DFT results

gaseous InBrI⁻, singlet, anion of: bromoiodoindium
functional: ωB97X-D3(BJ)
In–Br separation: 2.672 Å
In–I separation: 2.864 Å
θ(Br–In–I): 98 °